Computed values

With HSE06@PBE, we obtain for InGa₂N₃ (Imm2) a calculated electronic band gap of 1.62 eV. With DFT (PBEsol), we obtain for AlN (F4̄3m) an effective mass of electrons of 0.37 m₀. With r2SCAN meta-GGA, we obtain for MoWN2 (P3m1) (2 + 2 superlattice) a volume per atom of 10.1 Å3/atom. With PET-OMat-S (machine-learned potential), we obtain for Co₂NiIrAl₄ (P4/mmm) ((1,1) superlattice) a volume per atom of 12.3 Å3/atom. With DFT-LDA, we obtain for PbSnSTe (P4/mmm) a ΔH_f of -0.33 eV atom⁻¹. Calculations on Ga₄PAsBiSb (Cm) ((2,2) superlattice) with r2SCAN meta-GGA yield a density of 5.760 g/cm3, an average nearest-neighbor distance ⟨d_NN⟩ of 2.474 Å, a lattice parameter a of 13.89 Å, a lattice parameter b of 4.169 Å, a lattice parameter c of 14.47 Å and a lattice parameter β (conventional cell) of 99.96 deg. Calculations on Cu₂OSe (C2) with MACE-MPA-0 (machine-learned potential) (remark: doubtful) yield a ΔH_f of -0.34 eV atom⁻¹. With PET-OMat-S (machine-learned potential), we obtain for rhombohedral Ni₃Se₂ (R32) a ΔH_f of -0.25 eV atom⁻¹. Measurements on it find a formation enthalpy of -179.5 kJ/mol (298.15 K, direct reaction calorimetry). Calculations on a 2D sheet of WS₂ (two monolayers in the same orientation, sulfur above tungsten) with PBE+D3(BJ) (remark: doubtful) yield an ionisation energy of 5.29 eV. Calculations on Cd₂MgZnAs₂I₂ (Pm) ((2,2) superlattice) with DFT (PBEsol) yield a density of 4.760 g/cm3, an average nearest-neighbor distance ⟨d_NN⟩ of 2.575 Å, a lattice parameter a of 8.973 Å, a lattice parameter b of 4.440 Å, a lattice parameter c of 12.58 Å and a lattice parameter β (conventional cell) of 90.11 deg. Calculations on InGaSb2 (P3m1) (4 + 4 superlattice) with SCAN (remark: doubtful: it includes the strain energy of another functional's geometry) yield a ΔH_f of -0.13 eV atom⁻¹. With DFT (PBE), we obtain for AlInGaSb₃ (P4̄m2) ((1,1) superlattice) a ΔH_f of -0.14 eV atom⁻¹. With PBE+D3(BJ), we obtain for a 2D sheet of InScSTe₂ (two monolayers in the same orientation, sulfur above indium) an interlayer binding energy E_b of the two sheets of 0.352 J m-2. Calculations on Mo₂TeSSe₂ (R3m) ((1,1) superlattice) with LAK yield a hole conductivity effective mass (directional harmonic mean) of 0.842 m₀. Calculations on A-type Lu₂O₃ with mBJ yield a hole conductivity effective mass (directional harmonic mean) of 1.024 m₀. With PBE+D3(BJ), we obtain for a 2D sheet of CdI₂ (two monolayers in the same orientation, iodine above cadmium) an ionisation energy of 6.26 eV.